When the neutral C vacancy (next to 2 Hf, 3 Ta and 1 V) in HfTa4VC4 [P2/m] (30-atom host supercell) is calculated with r2SCAN meta-GGA, the density of states within about 0.4 eV of the Fermi energy is 0.374 states/eV per atom.
When Ag incorporated on the Mg sublattice in Mg3Y3PtPd2 [P31m] (site fraction 1/9) is calculated with HISS, the density of states within about 0.4 eV of the Fermi energy is 0.553 states/eV per atom.
When Pb incorporated on the Ag sublattice in Pt3Ag [I4/mmm] (20% Pb-doped) is calculated with HSE06 hybrid DFT, the density of states within about 0.4 eV of the Fermi energy is 0.776 states/eV per atom.
We ran DFT-LDA on FeRhSe2 [P-4m2] and found that its density of states within about 0.4 eV of the Fermi energy is 0.672 states/eV per atom.
We ran r2SCAN meta-GGA on ZrNb3Ta2Au4 [Amm2] and found that its density of states within about 0.4 eV of the Fermi energy is 0.652 states/eV per atom and its mixing energy relative to Nb2TaAu2 and Zr2TaAu2 in the I4/mmm structure is -1.629 meV per atom.
We ran r2SCAN meta-GGA on Ti4RuIr7Al4 [C2/m] (close pair) and found that its density of states within about 0.4 eV of the Fermi energy is 0.275 states/eV per atom and its defect–defect interaction energy (negative if attractive) is 0.048 eV.
When a neutral Cu interstitial in Mn2ZnO6 [P-31m] (27-atom host supercell) is calculated with DFT (PBEsol) (remark: doubtful), the density of states within about 0.4 eV of the Fermi energy is 0.376 states/eV per atom, the electron spin polarization in an energy window around EF is 83.65 %, the net μ_spin per cell is 13 μ_B and the largest single-site spin moment (m_max) is 2.218 μ_B.
When a neutral Sn antisite on the In site in Au2InSn3 [P-6m2] (36-atom host supercell) is calculated with DFT (PBEsol), the density of states within about 0.4 eV of the Fermi energy is 0.432 states/eV per atom.
We ran optB88-vdW on a neutral Ru antisite on the Al site (next to 10 Al and 1 Ru) in RuNiAl12 [Amm2] (42-atom host supercell) and found that its density of states within about 0.4 eV of the Fermi energy is 0.371 states/eV per atom.
We ran HSE06 hybrid DFT on Ni incorporated on the Co sublattice (next to 7 Si and 1 V) in VCo2Si3 [R3m] (site fraction 1/8) and found that its density of states within about 0.4 eV of the Fermi energy is 0.239 states/eV per atom.
When Mg incorporated on the In sublattice in Au4InSn2 [Pbam] (site fraction 1/4) is calculated with r2SCAN meta-GGA (remark: doubtful), the density of states within about 0.4 eV of the Fermi energy is 0.287 states/eV per atom.
When a neutral In antisite on the P site (site 4 of 4) in InAl5P4Sb2 [P3m1] (48-atom host supercell) is calculated with r2SCAN+SOC, the density of states within about 0.4 eV of the Fermi energy is 0.134 states/eV per atom.
When Ca substituting for Sr in SrRu2GeP [I4mm] (11.1% Ca) is calculated with r2SCAN meta-GGA, the density of states within about 0.4 eV of the Fermi energy is 0.431 states/eV per atom.
We ran HSEsol on Hf substituting for Zr (next to 3 C) in Zr3AlCN [P-3m1] (1 in 18) and found that its density of states within about 0.4 eV of the Fermi energy is 0.304 states/eV per atom.
We ran MS1 on Y4Cu2ZnGa [R-3m] and found that its density of states within about 0.4 eV of the Fermi energy is 0.740 states/eV per atom.
When the neutral Mn vacancy (next to 11 Mn and 1 Si) in Mn8Si [I4/mmm] (27-atom host supercell) is calculated with DFT (PBEsol) (remark: doubtful), the density of states within about 0.4 eV of the Fermi energy is 1.236 states/eV per atom, the electron spin polarization in an energy window around EF is -0.17 %, the net μ_spin per cell is 0.866 μ_B and the largest single-site spin moment (m_max) is 1.056 μ_B.
When In incorporated on the Pt sublattice in Pt3Al [Pm-3m] (site fraction 1/24) is calculated with HSE06 hybrid DFT, the density of states within about 0.4 eV of the Fermi energy is 0.383 states/eV per atom.
When a neutral P-on-Ni antisite in HfNi4P2 [P42/mnm] (28-atom cell) is calculated with r2SCAN+rVV10, the density of states within about 0.4 eV of the Fermi energy is 0.548 states/eV per atom.
We ran DFT (PBEsol) on Pb incorporated on the In sublattice (4-fold site) in Sr2Zn4In3Ge [C222] (site fraction 1/9) and found that its density of states within about 0.4 eV of the Fermi energy is 0.369 states/eV per atom.
When Y5Si3 [P6_3/mcm] is calculated with r2SCAN-L, the density of states within about 0.4 eV of the Fermi energy is 0.595 states/eV per atom.
When Pt3TeSe4S [Cm] is calculated with r2SCAN+D3(BJ), the density of states within about 0.4 eV of the Fermi energy is 0.203 states/eV per atom and the mixing energy relative to Pt3TeS5 and Pt3TeSe5 in the Cm structure is 3.017 meV per atom.
We ran MS-B86bl on Ir incorporated on the In sublattice in fluorite-type AuIn2 (site fraction 1/16) (remark: doubtful) and found that its density of states within about 0.4 eV of the Fermi energy is 0.396 states/eV per atom.
When the neutral Ba vacancy in BaCaZn2Ga2 [P-3m1] (24-atom host supercell) is calculated with r2SCAN-L, the density of states within about 0.4 eV of the Fermi energy is 0.499 states/eV per atom.
When a neutral Se antisite on the Co site (4-fold site) in Co5Se8 [I-4m2] (26-atom host supercell) is calculated with r2SCAN meta-GGA, the density of states within about 0.4 eV of the Fermi energy is 0.492 states/eV per atom.
We ran HSE03 on hP16-WB3 and found that its density of states within about 0.4 eV of the Fermi energy is 0.070 states/eV per atom.
We ran DFT (PBEsol) on Pd3Cu4 [R-3] (remark: doubtful) and found that its density of states within about 0.4 eV of the Fermi energy is 0.602 states/eV per atom.
We ran DFT (PBEsol) on a neutral Zn antisite on the Cu site (site 1 of 4) in Cu9ZnGa2 [P4/mmm] (48-atom host supercell) and found that its density of states within about 0.4 eV of the Fermi energy is 0.289 states/eV per atom.
When Mn4Pt2CuAg [C222] is calculated with DFT (PBEsol) (remark: not the ground state), the density of states within about 0.4 eV of the Fermi energy is 0.708 states/eV per atom, the electron spin polarization in an energy window around EF is -18.25 %, the Hill-averaged shear modulus GH is 60.36 GPa, the Young's modulus E in the Hill approximation is 159.6 GPa, the maximum phonon frequency at Γ (simulation cell) is 271.2 cm-1 and the largest single-site spin moment (m_max) is 3.671 μ_B.
When Sc incorporated on the Sb sublattice in Cu3SbSe4 [I-42m] (site fraction 1/4) is calculated with HSE12s, the density of states within about 0.4 eV of the Fermi energy is 0.330 states/eV per atom.
We ran DFT (PBEsol) on the neutral Ni vacancy (site 2 of 7) in PtNi14Cu [Amm2] (48-atom host supercell) and found that its density of states within about 0.4 eV of the Fermi energy is 1.527 states/eV per atom, its electron spin polarization in an energy window around EF is -61.15 % and its largest single-site spin moment (m_max) is 0.717 μ_B.
When Nb incorporated on the Ru sublattice in B2 TiRu (25% Nb-doped) is calculated with DFT (PBEsol), the density of states within about 0.4 eV of the Fermi energy is 0.845 states/eV per atom.
When the neutral Zr vacancy in ZrCoPt2 [I4/mmm] (36-atom host supercell) is calculated with DFT (PBEsol), the density of states within about 0.4 eV of the Fermi energy is 0.824 states/eV per atom, the electron spin polarization in an energy window around EF is -50.45 %, the net μ_spin per cell is 13.86 μ_B and the largest single-site spin moment (m_max) is 1.622 μ_B.